{"formula": "cubic yttrium(III) oxide", "case": "Hf-vacancy pair (Hf_Y–V_Y), charge -1, spin 1/2, on the Y site with 6 O at a mean 2.28 Å and the Y site with 6 O at a mean 2.28 Å, about C1 symmetry, nucleus: Y with 6 O at 2.11 to 2.40 Å, 2.4 Å from the atom with the most spin", "xc": "DD-PBE0 on HSE06 geometries", "remark": "this charge is never the stable one; the isotropic part lacks core polarization", "⁸⁹Y Fermi contact coupling a_iso [MHz]": 5.14, "A_dip(⁸⁹Y) (A∥ = A_iso + 2A_dip) [MHz]": -0.68}
{"formula": "ordered Hf0.5Zr0.5O2", "sg": "No. 7", "case": "Y-vacancy pair (Y_Zr–V_O), polar orthorhombic phase, Hf and Zr in alternate (001) planes, charge 0, spin 1/2, on the O site with 1 Hf and 2 Zr at a mean 2.11 Å, about C1 symmetry, nucleus: Y with 7 O at 2.20 to 3.00 Å, part of the defect, 3.82 Å from the atom with the most spin", "xc": "PBEsol on HSE06 geometries", "remark": "the isotropic part lacks core polarization", "⁸⁹Y Fermi contact coupling a_iso [MHz]": -70.2, "A_dip(⁸⁹Y) (A∥ = A_iso + 2A_dip) [MHz]": -5.84}